First-principles data

compound	case	theory	remark	result
H-covered Si(001)-2×1	band of the Si-H stretch of SiH bonded to Ge and two Si (one mode per cell) at the reacting site after the step H* + H* → H2(g) (with one atom from each of two neighbouring top atoms that aren't dimerised (SiH-H and GeH-H); each site atom also has an outer H), 2.4 nm² cell	rev-vdW-DF2	the product may have lower forms	harmonic wavenumber 2083 cm-1
amorphous SiO2 with 4.1 OH per nm²	band of the skeletal bend at CH bonded to two C and Hf (mixed with the skeletal bend at Hf bonded to five C, two N and O; bend of CH bonded to two C and Hf; the higher in wavenumber of 2 such; 2 modes per cell) at the reacting site before the step O-H* + O-Hf(C5H5)(NMe2)2* → (O)2Hf(C5H5)(NMe2)* + HNMe2 (earlier: HfCp(NMe2)3 binds at O-H and loses NMe2 as HNMe2), 1.5 nm² cell	GGA-PBEsol	such values missed their lab check in r2SCAN+rVV10; one small patch, and a learned potential made the glass	harmonic wavenumber (intensity-weighted mean) 830 cm-1
β-Si3N4(0001) (NH2: 6.0 nm⁻², NH: 6.0 nm⁻²)	band of the rock of CH3 bonded to N (mixed with the rock of CH3 bonded to C; the lower in wavenumber of 2 such; 5 modes per cell) at the reacting site after the step N-H* + Hf(NEtMe)4 → N-Hf(NEtMe)3* + HNEtMe, 1.5 nm² cell	r2SCAN+rVV10	such values missed their lab check in r2SCAN+rVV10; the product may have lower forms	harmonic wavenumber (intensity-weighted mean) 1114 cm-1; harmonic wavenumber with D in place of H 880 cm-1